DFT results

r2SCAN+rVV10 predicts that HgSnS3 [#11] has a shear modulus of 20 GPa and a Young's modulus of 52 GPa. DFT-r2SCAN gives Mo3Cr [#225] a shear modulus of 121 GPa and a Young's modulus of 308 GPa. r2SCAN+U gives NbVO4 [C2/m] a shear modulus of 62 GPa and a Young's modulus of 167 GPa. DFT-r2SCAN predicts that InGa2Te3 [#12] has a shear modulus of 10 GPa and a Young's modulus of 24 GPa. DFT-r2SCAN gives Sc2IrO6 [#136] a shear modulus of 77 GPa and a Young's modulus of 205 GPa. DFT-r2SCAN gives Lu2PdSi3 [#25] a shear modulus of 60 GPa and a Young's modulus of 153 GPa. r2SCAN+rVV10 gives ScNbNi2Sn2 [#160] a shear modulus of 80 GPa and a Young's modulus of 199 GPa. DFT-r2SCAN gives ZrCuGe2 [#129] a shear modulus of 79 GPa and a Young's modulus of 196 GPa. DFT-r2SCAN gives HfZrO [#14] a shear modulus of 105 GPa and a Young's modulus of 263 GPa. DFT-r2SCAN predicts that Cu6SnWS8 [F-43m] has a shear modulus of 25 GPa and a Young's modulus of 67 GPa. DFT-PBEsol predicts that Mo2As3P [Cm] has a shear modulus of 104 GPa and a Young's modulus of 259 GPa. r2SCAN+rVV10 predicts that LaAuSn [P63mc] has a shear modulus of 39 GPa and a Young's modulus of 101 GPa. DFT-r2SCAN predicts that CaZrTi2O7 [#2] has a shear modulus of 92 GPa and a Young's modulus of 235 GPa. r2SCAN+rVV10 predicts that In3TeSe3 [#12] has a shear modulus of 17 GPa and a Young's modulus of 45 GPa. r2SCAN+rVV10 gives kesterite Cu2MgSnS4 a shear modulus of 26 GPa and a Young's modulus of 71 GPa. DFT-r2SCAN predicts that Cd2As3I [#15] has a shear modulus of 22 GPa and a Young's modulus of 56 GPa. r2SCAN+U gives normal spinel Mg2TiO4 a shear modulus of 88 GPa and a Young's modulus of 225 GPa. r2SCAN+U gives Mn3O2F4 [#136] a shear modulus of 40 GPa and a Young's modulus of 106 GPa. r2SCAN+rVV10 predicts that SrB2O4 [#60] has a shear modulus of 40 GPa and a Young's modulus of 103 GPa. r2SCAN+rVV10 predicts that SrAg2SnS4 [#23] has a shear modulus of 17 GPa and a Young's modulus of 45 GPa. DFT-r2SCAN predicts that MnHf8Te6 [#59] has a shear modulus of 40 GPa and a Young's modulus of 99 GPa. DFT-PBEsol predicts that ScTi2Al5 [P4/mmm] has a shear modulus of 71 GPa and a Young's modulus of 172 GPa. r2SCAN+rVV10 predicts that Mo2SBr2 [#63] has a shear modulus of 15 GPa and a Young's modulus of 39 GPa. r2SCAN+rVV10 gives ordered K1.5Na0.5MoO4 [#15] a shear modulus of 20 GPa and a Young's modulus of 49 GPa. DFT-r2SCAN gives Ag6ZnSn [#25] a shear modulus of 19 GPa and a Young's modulus of 53 GPa. DFT-r2SCAN predicts that MnFeCo2 [#123] has a shear modulus of 125 GPa and a Young's modulus of 311 GPa. r2SCAN+rVV10 gives CsGdSe4 [P4/nbm] a shear modulus of 22 GPa and a Young's modulus of 55 GPa. DFT-r2SCAN predicts that AlGeO2 [#166] has a shear modulus of 97 GPa and a Young's modulus of 242 GPa. DFT-PBEsol predicts that Zr2AlN MAX phase has a shear modulus of 101 GPa and a Young's modulus of 247 GPa. r2SCAN+rVV10 predicts that Bi2SiSe4 [#160] has a shear modulus of 22 GPa and a Young's modulus of 55 GPa. DFT-r2SCAN gives CaIn2O4 [Fd-3m] a shear modulus of 41 GPa and a Young's modulus of 112 GPa. DFT-r2SCAN predicts that Gd3GaO [#62] has a shear modulus of 34 GPa and a Young's modulus of 90 GPa.